[r²SCAN] MoC [P-6m2], added Os atom, having taken the site of one Mo, which it pushed off: QTAIM atomic charge q(Os) = 0.42 e, atomic magnetic moment of osmium = 0 Bohr magnetons, V_rel = 18.3 Å3, closest Os-C contact = 2.02 Å, closest Os-Mo contact = 2.33 Å